Calculated properties

Within rev-vdW-DF2 with spin-orbit coupling, a bilayer of α-In2Se3-type In2S3 (fourfold side up) on α-In2Se3-type In2S3 (fourfold side down) in AbBcA BaCcB stacking (at +2% biaxial strain, sites lettered from the bottom, anions in capitals) (remark: not checked against measurements) is found to have an average electrostatic potential at the top-layer atoms relative to the bottom-layer atoms of 4.5 mV.